{"formula": "gas-phase reaction AlCl2(NC4H8) → AlCl2 + NC4H8", "case": "NC4H8: pyrrolidino", "xc": "ωB97M(2)//PBE0-D3(BJ)", "remark": "not checked against measurements", "bond dissociation energy at 298 K (as an enthalpy) [kJ mol⁻¹]": 389.2}
{"formula": "aqueous conversion of [Cu(C2H4N4)(OH)(H2O)3]⁺ (square pyramidal, doublet, ligand bound by 1 ring N, protonated at ring N) to [Cu(C2H4N4)(OH)(H2O)2]⁺ (square planar, doublet, ligand bound by 1 ring N, protonated at ring N)", "case": "balanced by liquid water; ligand, in any protonation state: 3-amino-1,2,4-triazole", "xc": "PBE0-D3(BJ)/SMD//B3LYP-D4 with no outer waters", "remark": "not checked against measurements", "standard Gibbs energy change at 25 °C [kJ mol⁻¹]": -0.3}
{"formula": "β-Si3N4", "sg": "P63/m", "case": "C on N's site next to interstitial O, charge +1, Cs symmetry, local vibrational mode: the highest of 2, mainly a stretch of O-C", "xc": "RPBE at r2SCAN's lattice", "harmonic wavenumber ν̃ [cm-1]": 1639}
{"formula": "the gas-phase dissociative electron attachment e⁻ + AlMe(OAc) → AlMe + OAc⁻", "xc": "PBE0-D3(BJ)//ωB97X-D3(BJ)", "remark": "not checked against measurements", "reaction threshold energy from thermochemistry at 0 K [eV]": 1.13}
{"formula": "Mg substituting for Al at the 180° domain wall on (21-30) in wurtzite AlN", "case": "stepped IDB* (a kink each 2½ cells), propagating through movement of those kinks, net defect charge -1, one defect in each 82 Å² of wall", "xc": "r2SCAN+rVV10", "remark": "not checked against measurements; uncorrected for its images' field, which can attract the wall", "easier-direction activation barrier for a domain-wall step across the defect [eV]": 0.904, "harder-direction activation barrier for a domain-wall step across the defect [eV]": 0.912, "overall energy barrier for the domain wall to pass the defect, easier direction [eV]": 1.123, "ΔE_barrier for the DW to pass the defect, overall, harder direction [eV]": 1.181}
{"formula": "single Ir adatom at a B-type step on Ir(111) with Ge in every other edge site", "xc": "r2SCAN+rVV10", "remark": "this method missed its lab check on metal adatoms; the adatom is metastable, as it's lower once it enters or rearranges the surface; the added element's arrangement is assumed", "Ead at the lower side of the step edge (isolated-atom reference, negative = stable) [eV]": -6.493}
{"formula": "gas-phase reaction InMe2Br → InMeBr + Me", "xc": "ωB97M(2)//PBE0-D3(BJ)", "remark": "not checked against measurements", "bond dissociation energy at 298 K (as an enthalpy) [kJ mol⁻¹]": 265.1}
{"formula": "zinc blende AlN with Si on 18.8% of the cation sites and compensating vacancies on 6.25% of the cation sites", "case": "stress-free, one quasi-random Al36Si9N48 cell", "xc": "r²SCAN", "remark": "not checked against measurements", "unit-cell dimension a [angstrom]": 4.334}
{"formula": "dissociation of an isolated SnClBr₂ molecule into SnClBr and Br⁻ upon capture of a free electron", "xc": "ωB97M-V//ωB97X-D3(BJ)", "remark": "not checked against measurements", "reaction threshold energy from thermochemistry at 0 K [eV]": -1.91}
{"formula": "HF/Si(111):F, with each top-layer Si bonded to a single F", "case": "undissociated, 0.87 molecules/nm²", "xc": "rev-vdW-DF2//r2SCAN+rVV10", "remark": "not checked against measurements; an idealized termination", "Ead (negative values indicate attraction to the surface) [eV]": -0.08}
{"formula": "CaTiO₃ (perovskite, 8 f.u.) with 1 Y-for-Ti and 1 Ta-for-Ti substitutions", "case": "lowest-energy config. found, stress = 0, SG P1, pseudocubic a ≤ b ≤ c, single domain, 0 K, const. strain", "xc": "LDA", "remark": "the same calculation in r2SCAN+rVV10 missed its lab check; the cell is polar, so this may be a frozen ferroelectric's response; r2SCAN+rVV10 overestimates undoped CaTiO3's permittivity", "b-axis relative permittivity between −1 and +1 MV/cm": 115, "induced polarization ΔPb at 1 MV/cm (E ∥ b, polarity with the weaker response) [μC/cm²]": 9.45, "energy storage density at 1 MV/cm along b, in the stiffer direction [J/cm³]": 4.04, "induced polarisation along the b axis at 1 MV/cm (softer polarity) [μC/cm²]": 10.75, "energy stored per unit volume in a 1 MV/cm field along the softer of the ±b directions [J/cm³]": 4.89}
{"formula": "(101) face of alpha-cristobalite SiO₂ carrying 4.9 hydroxyls per square nanometre as single silanols", "case": "O atom (in C12H15HfO; bonded to H and Hf; accepting 2 H bonds from O) of the adsorbed product of the step O-Hf(MeCp)2(OMe)* + H2O + H2O → O-Hf(MeCp)2(OH)* + MeOH + H2O (earlier: Hf(MeCp)2Me(OMe) binds at O-H and loses Me as CH4), coverage 0.61 × 10¹⁴ cm⁻²", "xc": "r2SCAN+rVV10", "remark": "the product may have lower forms", "O-H bond distance [angstrom]": 0.96, "O-Hf bond distance [angstrom]": 2.04, "minimum H-to-acceptor distance in H-bonds accepted from oxygen donors [angstrom]": 1.74, "height above the topmost non-hydrogen atom of the adsorbate-free surface [angstrom]": 1.4}
{"formula": "4H-silicon carbide", "sg": "P6₃mc", "case": "substitutional O on the C site (O_C), 4H polytype, charge +1, spin 1/2, on the hexagonal site of C, about Cs symmetry, nucleus: Si with 3 C at 1.85 Å, with the most spin", "xc": "PBEsol on HSE06 geometries", "atomic spin population (Voronoi partitioning) [electrons]": 0.353}
{"formula": "dissociative ionization of gas-phase HfF₄(NH₃) by electron impact to give HfF₃(NH₃)⁺ + F + 2e⁻", "xc": "r2SCAN-D4//ωB97X-D3(BJ)", "remark": "not checked against measurements", "reaction threshold energy from thermochemistry at 0 K [eV]": 12.86}
{"formula": "non-crystalline In–Ga–Zn oxide with [In]:[Ga]:[Zn] = 2:2:1", "case": "In atom (bonded to 5 O; 3.03 Å from the defect) at interstitial H (charge -1; as H on metal; nearest metals Zn at 1.6 Å, In at 1.9 Å, In at 3.0 Å, Zn at 3.3 Å and Zn at 3.3 Å)", "xc": "r²SCAN", "remark": "such values missed their lab check, which had only other elements; a learned potential made the glass; usually not the lowest form at this charge; includes a lasting rearrangement of the glass", "QCC C_Q for In-115 [MHz]": 322, "EFG asymmetry parameter η": 0.34}
{"formula": "the Al adatom on Al-terminated I4/mmm Al4Ca(112)", "case": "ideal cut, lowest-energy termination", "xc": "RPBE + transition-state theory with r2SCAN vibrations", "remark": "the same calculation in r2SCAN missed its lab check on pure metals' adatoms", "log10 D_defect (cm²/s) at 300 °C, ∥ [-110]": -6.9, "log10 of the surface mass-transport diffusivity δD (cm³/s) at 100 °C along [-110], stoichiometric crystal": -24.1, "log10 of the surface mass-transport diffusivity δD (cm³/s) at 300 °C along [-110], stoichiometric crystal": -19.0, "log10 of the surface mass-transport diffusivity δD (cm³/s) at 400 °C along [-110], stoichiometric crystal": -17.6}
{"formula": "gas-phase reaction Al(CH3)2F → Al(CH2)F + CH4", "xc": "RPBE//PBE0-D3(BJ)", "remark": "not checked against measurements", "enthalpy of reaction at 298 K [kJ mol⁻¹]": 261.1}
{"formula": "gas-phase reaction CH3CH2SH + cyclo[OSiH2OSiH2OSiH2OSiH2] → CH3CH2SSiH2OSiH2OSiH2OSiH2OH", "case": "second reactant: a molecular model of a siloxane ring of four Si; surface modeled: silica", "xc": "ωB97M-V//ωB97X-D3(BJ)", "remark": "not checked against measurements", "ΔH_rxn at 298 K [kJ mol⁻¹]": 39.5, "ΔG of reaction at 100 °C and 1 bar [kJ mol⁻¹]": 101.2, "ΔG of reaction at 200 °C and 1 bar [kJ mol⁻¹]": 118.7, "ΔG of reaction at 300 °C and 1 bar [kJ mol⁻¹]": 136.1, "ΔG of reaction at 400 °C and 1 bar [kJ mol⁻¹]": 153.4}
{"formula": "a-InGaZnO₄ model prepared by cooling at 270 K/ps", "case": "In atom (bonded to 5 O; 3.52 Å from the defect) at an O vacancy holding one H (charge -1; as H on metal; the missing O was bonded to 2 In and 2 Zn; nearest metals Zn at 1.9 Å, In at 2.0 Å, In at 2.5 Å, Zn at 2.8 Å and In at 3.5 Å)", "xc": "HSE06 on r2SCAN geometries", "remark": "such values missed their lab check, which had only other elements; a learned potential made the glass; metals trap two of the electrons, and in HSE06 such forms are almost never as stable as charge +1; includes a lasting rearrangement of the glass", "QCC C_Q for In-115 [MHz]": 207}
{"formula": "gas-phase dissociation RuCpEt(CO)2⁺ → RuCp(CO)2 + C2H5⁺", "xc": "ωB97M-V//ωB97X-D3(BJ)", "remark": "not checked against measurements", "D(0 K) [eV]": 2.60}
{"formula": "CoF on the (0001) surface of cobalt", "xc": "rev-vdW-DF2", "Bader charge on the adsorbate (net) [e]": -0.11, "ΔWF on adsorption, 0.85 nm² per adsorbate [eV]": 0.95, "maximum harmonic vibrational wavenumber of the adsorbate [cm-1]": 659}
{"formula": "Na-Al co-doped wurtzite ZnO with 4.17% Na and 4.17% Al on the cation sites", "case": "zero pressure, one Zn₄₄Na₂Al₂O₄₈ SQS", "xc": "PBEsol", "remark": "not checked against measurements", "vL along c at constant D [km s⁻¹]": 6.36}
{"formula": "rhodium silicide (RhSi)", "sg": "Pnma", "case": "randomly distributed Rh vacancies, Rh-site fraction 24%, overall site fraction 12.0/100, no phonons, direction-averaged", "xc": "LDA + Kubo-Greenwood on PBEsol geometries", "remark": "not checked against measurements; the true value may be far higher, owing to localization; the host has few or slow carriers, so it may be off severalfold", "ρ0 [μΩ-cm]": 316, "ρ_res/c (c = defect concentration) [μΩ cm per % of sites]": 26}
{"formula": "perovskite-type SrTiO₃/LaAlO₃ superlattice with (001) interfaces", "case": "alternating 1 and 1 cation planes, zero stress", "xc": "PBEsol", "remark": "not checked against measurements", "formation energy relative to 0.5 perovskite SrTiO₃ + 0.5 perovskite LaAlO₃ [meV per formula unit]": 26.4}
{"formula": "monoclinic hafnium oxide", "case": "substitutional Ir on the Hf site (Ir_Hf), net magnetization 1 μB (q = 0), 0 μB (q = -1)", "xc": "r²SCAN", "remark": "this method missed its lab check", "charge-state transition level (0/−) referenced to the VBM [eV]": 2.01, "charge-state transition level (0/−) under the CBM [eV]": 2.57}
{"formula": "GaN:Zn,Nb (16.7 and 8.33 cat%, respectively), layered hexagonal structure with the layers fixed flat", "case": "zero pressure, one Ga₃₆Zn₈Nb₄N₄₈ SQS", "xc": "r2SCAN+rVV10", "remark": "not checked against measurements", "unit-cell dimension a [angstrom]": 3.344, "c-axis lattice constant [angstrom]": 4.679}
{"formula": "reaction Ru(MeCp)2(g) → Ru(s) + 17/2 C(s) + 7/2 CH4(g)", "xc": "r2SCAN+rVV10//rev-vdW-DF2", "remark": "this method missed its lab check, putting depositions too far uphill", "ZPE-uncorrected reaction energy (electronic energies only) [eV]": -4.58, "reaction Gibbs energy at 200 °C with all gaseous species at partial pressures of 1 bar [eV]": -6.10, "reaction Gibbs energy at 300 °C with all gaseous species at partial pressures of 1 bar [eV]": -6.38, "reaction Gibbs energy at 400 °C with all gaseous species at partial pressures of 1 bar [eV]": -6.65}
{"formula": "reaction N₂H₄* + O* → NH₂NH* + OH* on the W(110) surface", "xc": "r2SCAN+rVV10//rev-vdW-DF2", "remark": "not checked against measurements", "reaction energy E_rxn, non-interacting separate adsorbates [eV]": -0.08}
{"formula": "Co3Si", "sg": "P63/mmc", "xc": "optB88-vdW//rev-vdW-DF2", "ΔHf [eV per atom]": -0.21}
{"formula": "Ru(CH₃C(CH₂)CH₃)Cl(CO)₃* → RuCl(CO)₃* + CH₃C(CH₂)CH₃* on the Al-terminated RuAl(100) surface", "xc": "r2SCAN+rVV10//rev-vdW-DF2", "remark": "this method puts whole depositions too far uphill", "reaction energy E_rxn, non-interacting separate adsorbates [eV]": -0.56}
{"formula": "gas-phase protolysis Ru(C2H5)Cp(CO)2 + HCl → Ru(C2H5)Cl(CO)2 + CpH", "xc": "r2SCAN-D4//ωB97X-D3(BJ)", "remark": "the same calculation in ωB97M-V missed its lab check on transition metals' reaction enthalpies", "ΔH_rxn at 298 K [kJ mol⁻¹]": 89.2}
{"formula": "magnesium incorporated substitutionally at one site in the highest atomic plane of the stepped molybdenum (321) surface", "xc": "rev-vdW-DF2", "Mg height above the topmost atoms of the clean surface [angstrom]": 0.43, "off-center displacement of Mg [angstrom]": 0.45, "shortest Mg–Mo distance [angstrom]": 2.85, "Bader charge on Mg [e]": 1.15, "maximum atomic displacement d_max in the host [angstrom]": 0.14}